[DFT-r2SCAN] amorphous InGaZnO4 with a low mass density of 5.53 g cm⁻³, Ga atom (bonded to 4 O; 2.88 Å from the defect) at an O vacancy holding one H (charge +1; as H on metal; the missing O was bonded to 2 In and 1 Ga; nearest metals In at 2.1 Å, In at 2.2 Å, Ga at 2.9 Å, Zn at 3.8 Å and Zn at 4.1 Å) (remark: such values missed their lab check; a learned potential made the glass): ⁷¹Ga quadrupole coupling constant (C_Q) = 28.8 MHz, electric field gradient asymmetry parameter = 0.24